First-principles data

compound	space group	case	functional	mean atomic volume [Å^3/atom]
AlAu	P-6m2	1 + 1 superlattice	r²SCAN	17.2
SnSbSe	Pmn21, orthorhombic	-	BEEF-vdW	32.9
ordered Pt3Si0.5Ge0.5	I-42m, tetragonal	-	HSE	14.9
ordered GeSe0.5Te0.5	R3m, rhombohedral	-	LDA	25.1
As2TeSeCl2	P-1, triclinic	-	r²SCAN+D3(BJ)	26.2
RbScPH	P63mc, hexagonal	-	PET-OMAD-S+D3(BJ) (machine-learned potential)	24.0
NaTlS	P4/nmm, tetragonal	-	r²SCAN+rVV10	24.7
CaLa2AlO	P4/mmm	-	r²SCAN	24.6
KB3S5	P1, triclinic	+2.4% [010] uniaxial strain	HSE	21.7
Li2BeSiSe4	I-4, tetragonal	-	GGA-PBEsol	20.7
CdHg4S2Se3	Imm2	-	AM05	27.8
GeBiTe2Se	C2, monoclinic	biaxially strained by -0.5% in the (001) plane	rVV10	32.9